compound & space group & functional & remark & net magnetization [Bohr magnetons per atom] \\
\hline
Al2Co3RhNi2 & Fmmm & r²SCAN & doubtful: the cell isn't fully relaxed & 0.8 \\
Pt1 V1 & Pm$\bar{3}$m, no. 221 & WC & - & 1.0 \\
Ca1 Mo2 O4 & I4$_1$/amd, no. 141 & r²SCANh & - & 0.0 \\
Ag1 Co1 Ir1 Ni1 & Pmm2, no. 25 & r²SCAN+rVV10 & - & 0.9 \\